Simulation summary

Q: What does DFT (r2SCAN) give for Al3Ga3ZnTi3 [Amm2, no. 38]?
A: The energy of formation is -0.45 eV per atom.